[GW (G0W0 from PBE)] ordered Ga₀.₅Al₀.₅As (space group #156): calculated energy band gap = 1.31 eV
[HSE06@PBE] CaZnW₂O₈ (space group #3): calculated energy band gap = 5.08 eV
[HSE06@PBE] ordered Sr₀.₅Ca₀.₅O (space group #166): calculated energy band gap = 5.22 eV
[LDA] In6SbBi (space group P-6m2): calculated energy band gap = 0.00 eV
[PBE] Ga2PSb (space group R3m), on the lattice of In2PSb: calculated energy band gap = 0.00 eV
[r2SCAN+rVV10] RuO₄ (ruthenium tetraoxide) (space group #15), at 4 GPa: calculated energy band gap = 2.36 eV
[PBEsol] Sc₂InC MAX phase: calculated energy band gap = 0.00 eV
[r2SCAN+rVV10] PbWS₂Se₂ (space group #10), on the lattice of SnWS2Se2: calculated energy band gap = 0.00 eV
[HSE06@PBE] Pb2ZrSnO6 (space group Cm): calculated energy band gap = 3.69 eV
[PBE+rVV10L] NbSnS3Se (space group P3m1): calculated energy band gap = 0.00 eV
[revPBE] zinc blende cadmium(II) telluride (space group #216): calculated energy band gap = 0.69 eV; vs experiment: band gap 1.44 eV (β, 300 K)
[revPBE] RuNiCo₂ (space group #123): calculated energy band gap = 0.00 eV
[PBE] TiMo2NbO8 (space group C2/m) (remark: not the ground state): calculated energy band gap = 0.00 eV
[PBEsol] TaNb₃As₂P₂ (space group #8), +1% biaxial strain in the (001) plane: calculated energy band gap = 0.00 eV
[GW (G0W0 from PBE)] ordered Al₀.₇₅Ga₀.₂₅As (space group #215), +1.5% biaxial strain in the (111) plane: calculated energy band gap = 1.47 eV; vs experiment: unstrained Al0.75Ga0.25As (alloy, F-43m): band gap 2.0 eV (300 K, indirect, Schottky barrier photoresponse)
[r2SCAN] AlInGa6Sb8 (space group F-43m), at 1 GPa: calculated energy band gap = 0.46 eV
[PBEsol] Li₂MnF₆ (lithium hexafluoromanganate(IV)) (space group #113): calculated energy band gap = 0.00 eV
[rSCAN] 3R-niobium(IV) sulfide (space group #160): calculated energy band gap = 0.00 eV; vs experiment: NbS2 (2H, P63/mmc): band gap 0 eV (a metal, no gap)
[PBEsol] Zr₃Al₃C₅ (space group #194), at 4.5 GPa: calculated energy band gap = 0.00 eV; vs experiment: Zr3Al3C5 (P63/mmc) at ambient pressure: band gap 0 eV (metallic, no gap)
[HSE06@PBE] AlTaO₄ (aluminum orthotantalate) (space group #12), -1% biaxial strain in the (001) plane: calculated energy band gap = 6.03 eV
[PBEsol] Al₂S₃ (dialuminum trisulfide) (space group #146): calculated energy band gap = 1.88 eV; vs experiment: Al2S3 (α, P61): band gap 4.1 eV (300 K)
[PBE0@PBE] NbAsO₅ (niobyl arsenate) (space group #129): calculated energy band gap = 5.97 eV
[GW (G0W0 from PBE)] NbCoSn (space group #216), +1.5% biaxial strain in the (001) plane, other dimensions held: calculated energy band gap = 0.86 eV
[PBEsol] α-zirconium monosilicide (space group #62), +2.25% shear strain between [010] and [100]: calculated energy band gap = 0.00 eV; vs experiment: unstrained ZrSi (B27, Pnma): band gap 0 eV (metallic, no gap)
[LDA] Ta₃SnS₈ (space group #44): calculated energy band gap = 0.00 eV
[r2SCAN] Pb₂BiTaO₆ (space group #38): calculated energy band gap = 1.75 eV
[HSE06+D3(BJ)] Mg₄HfSnO₈ (space group #12): calculated energy band gap = 4.85 eV
[r2SCAN] TaNbO₅ (space group #107): calculated energy band gap = 1.69 eV
[PBE] SiSb (space group #194): calculated energy band gap = 0.00 eV
[PBEsol] AuCu₂Sn (space group #59): calculated energy band gap = 0.00 eV
[PBE] ordered Mg₀.₅Zn₀.₅O (space group #156), +1.6% uniaxial strain along [0001]: calculated energy band gap = 1.68 eV; vs experiment: Mg0.5Zn0.5O (alloy): band gap 4.5 eV (film, metastable solid solution)
[GW (G0W0 from PBE)] ZrO2 (space group P42/nmc): calculated energy band gap = 5.53 eV; vs experiment: band gap 5.8 eV (tetragonal)